First-principles data

Q: What does PBE give for ordered W0.4Mo0.6 (100) (C2/m) (19.2 Å film) (remark: doubtful: it includes the strain energy of another functional's geometry)?
A: The specific surface energy is 3.15 J m⁻².

Q: What does r2SCAN give for In3NPAs (11-20) (P3m1) (4.0 Å film)?
A: The CBM depth below vacuum is 3.72 eV.

Task: estimate the PW91 result for LiNbO3-type SnZnO3 (11-20) (10.7 Å film) (remark: doubtful: it includes the strain energy of another functional's geometry).
Answer: specific surface energy 1.26 J m⁻²

Q: What does r2SCAN+rVV10 give for a two-dimensional crystal of 1T-SnSSe (4 layers)?
A: The cleaving energy is 0.29 J m⁻².

Task: estimate the B3LYP result for In substituting for Sn in SnF4 (I4/mmm) (1 in 5).
Answer: theoretical occupied-unoccupied gap 0.000 eV, total spin moment per cell 1 μB and largest local spin magnetic moment μ_spin 0.305 μB

Task: estimate the PBE result for ordered Al0.5In0.5P0.5Sb0.5 (Cm).
Answer: V/N 28.0 Å³/atom

Q: What does PBEsol give for ZnMg5O6 (Cmmm)?
A: The theoretical E_gap is 2.73 eV.

Task: estimate the PBE result for a slab cut parallel to the (100) plane of NiPdGeSi (about 8 Å thick (on the ordered crystal's own axes), with Zr for the outermost Ge).
Answer: average nearest-neighbour interatomic distance 2.394 Å, vertical distance between the top and bottom atoms 7.013 Å and d_NN between a substituted site and the rest of the film 2.653 Å